DFT results

GGA-PBE gives orthorhombic ThRuAl2 [#63] a volumetric mass density of 8.15 g/cc, a formation energy with respect to competing phases of 34 meV per atom, a cohesive energy (E_coh) of 5.57 eV atom⁻¹ and an electronic density of states at the Fermi level N(E_F) of 0.54 per eV per atom.
r2SCAN+rVV10 predicts that rhombohedral La3Cu3As4 [#166] has an E_f of -1.1 eV atom⁻¹.